## AlB2As3 (I-4m2), (100) surface, 7.1 Å film
DFT-r2SCAN results
computed band gap: 0.00 eV

## CaYIrZn (C2)
DFT-r2SCAN results
volume: 22.9 Å³/atom

## Cl₆NaRb₂Y (Fm-3m)
DFT-r2SCAN results
bulk modulus: 23 GPa

## Al₄MgY (P-3m1), Sn_Mg center, 1 of 6 replaced
AM05 results
density of states within about 0.4 eV of the Fermi level: 0.464 states/eV per atom